DFT results

According to r²SCAN+rVV10, a surface O atom (bonded to 3 Sn; 3.3 Å below the surface's top heavy atom; one of 6 alike) of hydroxylated rutile SnO2(110), with 4.7 terminal OH and 4.7 bridging OH per nm² has a d_min(O–Sn) of 2.05 Å and a largest bond length d(O–Sn) of 2.06 Å.